First-principles data

formula & system & method & remark & in-plane IR intensity per cell (x + y) [km/mol] \\
\hline
alpha-cristobalite SiO2 (101) surface carrying 4.9 × 10¹⁴ single silanols/cm² & band of the rock of CH3 bonded to N (mixed with the antisymmetric deformation of CH3 bonded to N; the 2nd highest in wavenumber of 4 such; one mode per cell) at the reacting site after the step O-SiMe3* + SiH(NMe2)3 → O-SiH(NMe2)2* + SiMe3(NMe2) (earlier: SiMe3(NMe2) binds at O-H and loses NMe2 as HNMe2), 1.6 nm² cell & PBEsol & not checked against measurements; the product may have lower forms; rough, from few k-points & 1.8 \\